Computed values

In2Cu3Pd3 in Pmmm, Pb_In, 1 out of 8 by DFT-PBEsol => substitutional energy 1.09 eV
Al2Ga4P3Sb3 in Pm, Zn_Ga (next to 1 P and 3 Sb), 1 out of 8 by DFT-PBEsol => substitutional energy 0.31 eV